Computed values

At the DFT (r2SCAN) level, Mg<sub>5</sub>CdO<sub>6</sub> (space group Cmmm, no. 65) (pressurized to 5 GPa) shows a lattice constant a of 4.300 Å, a lattice constant b of 12.78 Å, a lattice constant c of 4.289 Å, a density of 4.649 g/cm³, a mean distance to the nearest neighbour of 2.078 Å and a mean distance from the Cd site to its 6 nearest neighbours of 2.187 Å.